| Compound | Space group | Theory | Electronic DOS in a window of about ±0.4 eV centered on the Fermi energy [states/eV per atom] |
|---|---|---|---|
| WC-type TaC | P-6m2 | WC | 0.752 |
| CdY3Al2 | P4/mmm | r2SCAN+SOC | 0.491 |